Simulation summary

r2SCAN meta-GGA predicts that PtCa2SrBa in P4/mmm has a plasma frequency of 3.02 eV, a rms Fermi velocity of 4.90 ×10⁵ m/s, a resistivity times mean free path of 27.8 ×10⁻¹⁶ Ω m², a lowest plasma frequency of 2.97 eV, a highest plasma frequency of 3.10 eV and a resistivity times mean free path along best axis of 25.4 ×10⁻¹⁶ Ω m².
r2SCAN meta-GGA gives Ga5IrCo4 in P4/mmm an electrons per atom (filled shells, Co 3d) of 8.0, a band centre from the Fermi level (filled shells, Co 3d) of -1.84 eV, an electrons per atom (filled shells, Ir 5d) of 8.1, a band centre from the Fermi level (filled shells, Ir 5d) of -3.39 eV, an electrons per atom (filled shells, Ga 4s) of 1.0 and a band centre from the Fermi level (filled shells, Ga 4s) of -7.98 eV.
r2SCAN meta-GGA predicts that Al3Mg3Sc2 in P-6m2 has an interband ε2 (3 eV) of 13 and an interband ε2 (5 eV) of 7.1.
r2SCAN+rVV10 predicts that CaTl2GeCl6 in R-3 has an energy above hull of 53 meV/atom, a cohesive energy of 3.48 eV/atom, a density of 4.33 g/cm³ and a formation energy with spin-orbit coupling of -1.554 eV/atom.
r2SCAN meta-GGA gives calcium sulphite in Ama2 a nearest neighbours (S–O) of 1.53 Å and a nearest neighbours (Ca–O) of 2.38 Å.
r2SCAN meta-GGA predicts that CuIrAsO6 in P-31c has a nearest neighbours (As–O) of 1.85 Å, a nearest neighbours (Ir–O) of 1.95 Å and a nearest neighbours (Cu–O) of 2.10 Å.
r2SCAN+rVV10 gives GdO4I in Pca2_1 an energy above hull of 0.0 meV/atom, a cohesive energy of 4.76 eV/atom, a density of 6.79 g/cm³ and a formation energy with spin-orbit coupling of -1.894 eV/atom.
r2SCAN meta-GGA gives Cu2LaSi in R-3m a width of hyperbolic range of 0.00 eV and a mean interband ε2 from 800 to 2500 nm of 28.
r2SCAN meta-GGA predicts that Sr2Mg(BO3)2 in R-3m has an electron effective mass of 0.53 m_e.
r2SCAN meta-GGA predicts that InNi2Se2S in Cc has a nearest neighbours (Ni–S) of 2.21 Å, a nearest neighbours (Ni–Se) of 2.39 Å and a nearest neighbours (In–S) of 2.51 Å.
r2SCAN+U+rVV10 predicts that MnTlFrCl4 in P2_1/m has a field gradient Vzz (Fr) of 7.05 ×10²¹ V/m², a field gradient's asymmetry (Fr) of 0.48, a field gradient Vzz (Tl) of 7.69 ×10²¹ V/m², a field gradient's asymmetry (Tl) of 0.51, a field gradient Vzz (Mn) of 1.32 ×10²¹ V/m² and a field gradient's asymmetry (Mn) of 0.78.
HSE06 hybrid DFT gives SnGeS2 in Pmm2 a computed band gap with spin-orbit coupling of 0.00 eV.
r2SCAN meta-GGA gives PuNa5O4 in C2/m a formation energy of -1.95 eV/atom.
Measurements on Co (hcp, P63/mmc) find a saturation magnetisation of 1.76 T (0 K). r2SCAN meta-GGA gives ε-cobalt metal in P4_132 a magnetisation of 1.94 T and a spin polarisation at Fermi level of -68 %.
r2SCAN meta-GGA predicts that RbK3Te2O6 in P-3 has a formation energy of -1.63 eV/atom.
r2SCAN meta-GGA gives Ni3MgLa2Ge4 in P-4m2 a unscreened plasma energy of free electrons of 4.19 eV, a least unscreened plasma energy over polarisations of 2.78 eV, a lowest plasmon of 14.92 eV, a sunlight absorbed by an opaque piece of 47 %, a daylight through a 10 nm film of 32 % and a width of hyperbolic range of 0.00 eV.